Calculated properties

Calculations on Ag₂BrCl [P4/mmm, tetragonal] with PBEsol yield a bulk modulus B of 55 GPa.
Calculations on O3-NaScO₂ (at 4 GPa) with GW (G₀W₀@PBEsol) yield a computed band gap of 6.50 eV.
With PBEsol, we obtain for γ′-TaCo₃ (ε_[001] = +2%, uniaxial) an ab-plane electron-phonon resistivity at room temperature of 12.48 μΩ·cm, a 300 K lattice-scattering resistivity along c of 12.24 μΩ·cm, a λ_ep of 0.189 and an electron mean free path at room temperature of 8.955 nm.
Calculations on NiAs-type ScTe [P6₃/mmc, hexagonal] with PBE yield a DOS within ~0.2 eV of E_F of 0.828 states/eV per atom and an average Fermi velocity of 2.940 10⁵ m/s.